DFT results

- 3C-silicon carbide (F-43m), F dopant on a C site, charge +2, 1 unpaired electron: HSE06 (partly with r2SCAN force constants) + T-matrix (remark: not checked against measurements; the defect's scattering is probably a little low; a charged defect's resonance can depend on the cell's size; leaves out scattering by the defect's spin or reorientation; from a small supercell, whose images affect the defect strongly; rough, as an atom is too loosely held to be harmonic) lowest resonance frequency of phonon scattering from scattering phase shifts, sharp and broad resonances alike 3.0 THz